Simulation summary

Task: estimate the ωB97M-V/SMD//B3LYP-D4 with 12 explicit outer waters result for aqueous [Ce(P2O7)(H2O)6]⁻ (square antiprismatic, doublet, ligand bound by 2 phosphoryl O; ligand, in any protonation state: pyrophosphate).
Answer: total outer-water charge (IAO) -0.18 e

Task: estimate the ωB97M-V/SMD//B3LYP-D4 with 12 explicit outer waters result for the aqueous species WO3(C9H6NO)(OH)²⁻ (octahedral, singlet, ligand bound by 1 phenolic O and 1 ring N; ligand, in any protonation state: 8-hydroxyquinolinate).
Answer: total outer-water charge (IAO) -0.59 e

Task: estimate the ωB97M-V/SMD//B3LYP-D4 with 12 explicit outer waters result for aqueous [Ag(C3H3N2)2]⁻ (linear, singlet, ligand bound by 2 ring N; ligand, in any protonation state: pyrazole).
Answer: total outer-water charge (IAO) -0.36 e

Task: estimate the ωB97M-V/SMD//B3LYP-D4 with 12 explicit outer waters result for aqueous [Ge(C2H3NO2)(OH)4]²⁻ (octahedral, singlet, ligand bound by 1 O on N and 1 carbonyl O; ligand, in any protonation state: acetohydroxamate).
Answer: total outer-water charge (IAO) -0.79 e

Task: estimate the ωB97M-V/SMD//B3LYP-D4 with 12 explicit outer waters result for the aqueous species Sn(H3SiO4)(OH)4(H2O)⁻ (octahedral, singlet, ligand bound by 1 O, protonated at O ×3; ligand, in any protonation state: silicate).
Answer: total outer-water charge (IAO) -0.24 e

Task: estimate the ωB97M-V/SMD//B3LYP-D4 with 12 explicit outer waters result for Ga(C7H4O3)(H2O)4⁺ (aq) (octahedral, singlet, ligand bound by 1 carboxyl O and 1 phenolic O; ligand, in any protonation state: salicylate).
Answer: total outer-water charge (IAO) 0.46 e